First-principles data

| Compound | System | Functional | Quadrupole coupling eQVzz/h of ¹⁴N [MHz] | Net spin on the atom (in its Voronoi cell) [electrons] |
|---|---|---|---|---|
| aluminum nitride (AlN) | technetium-on-aluminum substitution, charge +2, spin 1, about C3v symmetry, nucleus: N with 1 Tc at 1.94 Å and 3 Al at 1.96 Å, 1.94 Å from the atom with the most spin | r2SCAN on HSE06 geometries | 1.46 | 0.116 |